sphalerite-type GaN with Be and Zr occupying 8.33% and 8.33% of the cation sublattice, respectively (fully relaxed, single Ga40Be4Zr4N48 SQS) was studied in r2SCAN+rVV10 (remark: not checked against measurements), where its ΔE vs. wurtzite (B4) equals 8.3 meV per formula unit.
sphalerite-type AlN with In and Gd occupying 16.7% and 16.7% of the cation sublattice, respectively (fully relaxed, single Al32In8Gd8N48 SQS) was studied in LDA (remark: not checked against measurements), where its ΔE vs. wurtzite (B4) equals 39.2 meV per formula unit.
layered hexagonal AlN alloyed with Li and Ta (4.17% and 4.17% of the cation sublattice, respectively), flat layers imposed (fully relaxed, single Al44Li2Ta2N48 SQS) was studied in LDA (remark: not checked against measurements), where its ΔE vs. wurtzite (B4) equals 117.0 meV per formula unit.
B/Lu co-doped rocksalt AlN with 16.7% B and 16.7% Lu on the cation sites (fully relaxed, single Al32B8Lu8N48 SQS) was studied in PBEsol (remark: the same calculation in r2SCAN+rVV10 missed its lab check), where its ΔE vs. wurtzite (B4) equals 261.8 meV per formula unit.
sphalerite-type GaN with Li and Nb occupying 4.17% and 4.17% of the cation sublattice, respectively (fully relaxed, single Ga44Li2Nb2N48 SQS) was studied in r2SCAN (remark: not checked against measurements), where its ΔE vs. wurtzite (B4) equals 45.8 meV per formula unit.
Within LDA, layered hexagonal Al0.75Sc0.25N alloyed with Zn and Ti (8.33% and 8.33% of the cation sublattice, respectively), flat layers imposed (fully relaxed, single Al28Sc12Ti4Zn4N48 SQS) (remark: not checked against measurements) is found to have a ΔE vs. wurtzite (B4) of 32.2 meV per formula unit.
Within r2SCAN+rVV10, sphalerite-type Al0.75Sc0.25N with Mg and Hf occupying 4.17% and 4.17% of the cation sublattice, respectively (fully relaxed, single Al32Sc12Hf2Mg2N48 SQS) (remark: not checked against measurements) is found to have a ΔE vs. wurtzite (B4) of 116.1 meV per formula unit.
h-BN-like bulk AlN (layers kept flat) with 12.5% of the cations replaced by Ca and 4.17% of the N atoms removed for charge compensation (fully relaxed, single Al42Ca6N46 SQS) was studied in PBEsol (remark: not checked against measurements), where its ΔE vs. wurtzite (B4) equals 148.4 meV per formula unit.
sphalerite-type ZnO with Na and Ga occupying 16.7% and 16.7% of the cation sublattice, respectively (fully relaxed, single Zn32Na8Ga8O48 SQS) was studied in r2SCAN+rVV10 (remark: not checked against measurements), where its ΔE vs. wurtzite (B4) equals 2.9 meV per formula unit.
Within PBEsol, sphalerite-type GaN with Be and Hf occupying 16.7% and 16.7% of the cation sublattice, respectively (fully relaxed, single Ga32Be8Hf8N48 SQS) (remark: not checked against measurements; sensitive to the k-mesh or electronic state) is found to have a ΔE vs. wurtzite (B4) of 19.0 meV per formula unit.
layered hexagonal (held flat) GaN with Ca on 4.17% of the cation sites and Ge on 4.17% of the cation sites (stress-free, one quasi-random Ga44Ca2Ge2N48 cell) was studied in HSE06 on r2SCAN+rVV10 geometries (remark: not checked against measurements), where its ΔE vs. wurtzite (B4) equals 467.2 meV per formula unit.
the layered hexagonal polymorph of AlN (kept unbuckled) containing 2.08% silicon in its cation sublattice and 2.08% carbon in its anion sublattice (fully relaxed, single Al47SiCN47 SQS) was studied in r2SCAN (remark: not checked against measurements), where its ΔE vs. wurtzite (B4) equals 241.0 meV per formula unit.
zinc blende AlN with Ga on 8.33% of the cation sites and Y on 8.33% of the cation sites (stress-free, one quasi-random Al40Ga4Y4N48 cell) was studied in PBEsol (remark: not checked against measurements), where its ΔE vs. wurtzite (B4) equals 48.6 meV per formula unit.
layered hexagonal Al0.67Sc0.33N alloyed with Zn and Hf (4.17% and 4.17% of the cation sublattice, respectively), flat layers imposed (fully relaxed, single Al28Sc16Hf2Zn2N48 SQS) was studied in r2SCAN+rVV10 (remark: not checked against measurements), where its ΔE vs. wurtzite (B4) equals 55.6 meV per formula unit.
Hf/C co-substituted zinc-blende Al0.67Sc0.33N with cation-site Hf and anion-site C fractions of 4.17% and 4.17% respectively (fully relaxed, single Al30Sc16Hf2C2N46 SQS) was studied in r2SCAN (remark: not checked against measurements), where its ΔE vs. wurtzite (B4) equals 124.5 meV per formula unit.
Within PBEsol, layered hexagonal ZnO, held flat, with Ga substituted on 4.17% of cation sites and 2.08% of cation sites left vacant for charge compensation (fully relaxed, single Zn45Ga2O48 SQS) (remark: not checked against measurements) is found to have a ΔE vs. wurtzite (B4) of 105.9 meV per formula unit.
Ca-doped layered hexagonal Zn0.67Mg0.33O (8.33% of cation sites, layers held flat) (fully relaxed, single Zn28Mg16Ca4O48 SQS) was studied in LDA (remark: not checked against measurements), where its ΔE vs. wurtzite (B4) equals 33.4 meV per formula unit.
Within PBEsol, sphalerite-type GaN with Sr and Zr occupying 12.5% and 12.5% of the cation sublattice, respectively (fully relaxed, single Ga36Sr6Zr6N48 SQS) (remark: not checked against measurements; sensitive to the k-mesh or electronic state) is found to have a ΔE vs. wurtzite (B4) of 38.2 meV per formula unit.
Within LDA, layered hexagonal Zn0.67Mg0.33O, held flat, with Ce substituted on 2.08% of cation sites and 2.08% of cation sites left vacant for charge compensation (fully relaxed, single Zn30Mg16CeO48 SQS) (remark: not checked against measurements) is found to have a ΔE vs. wurtzite (B4) of 53.1 meV per formula unit.
Within HSE06 on r2SCAN+rVV10 geometries, halite-structured AlN with a cation-site Mg occupancy of 6.25% and compensating nitrogen vacancies making up 2.08% of the N sublattice (fully relaxed, single Al45Mg3N47 SQS) (remark: the same calculation in r2SCAN+rVV10 missed its lab check) is found to have a ΔE vs. wurtzite (B4) of 223.7 meV per formula unit.
rock salt GaN with Be on 12.5% of the cation sites and Si on 12.5% of the cation sites (stress-free, one quasi-random Ga36Be6Si6N48 cell) was studied in PBEsol (remark: the same calculation in r2SCAN+rVV10 missed its lab check), where its ΔE vs. wurtzite (B4) equals 817.2 meV per formula unit.
Within PBEsol, Li/Si co-doped rocksalt GaN with 4.17% Li and 8.33% Si on the cation sites (fully relaxed, single Ga42Si4Li2N48 SQS) (remark: the same calculation in r2SCAN+rVV10 missed its lab check) is found to have a ΔE vs. wurtzite (B4) of 776.1 meV per formula unit.
Within LDA, layered hexagonal Al0.67Sc0.33N alloyed with Zn and Si (4.17% and 4.17% of the cation sublattice, respectively), flat layers imposed (fully relaxed, single Al28Sc16Si2Zn2N48 SQS) (remark: not checked against measurements) is found to have a ΔE vs. wurtzite (B4) of 40.7 meV per formula unit.
cation-deficient rocksalt ZnO with 4.17% Si and 4.17% compensating vacancies on the cation sublattice (fully relaxed, single Zn44Si2O48 SQS) was studied in r2SCAN+rVV10 (remark: this method missed its lab check), where its ΔE vs. wurtzite (B4) equals 113.9 meV per formula unit.